DFT results

According to the Boltzmann equation for a metal (r2SCAN, scaled by Ziman's formula, with PBEsol's spin-orbit correction), rhombohedral Be3Ta in R-3m (spin-orbit: if heavy) has a phonon-limited electrical resistivity at 77 K from the Ziman formula of 2.00 uOhm cm.
At the r²SCAN level, orthorhombic NbAsO4 in Pna21 shows a shear modulus of elasticity of 43 GPa and a Young's modulus of elasticity of 105 GPa.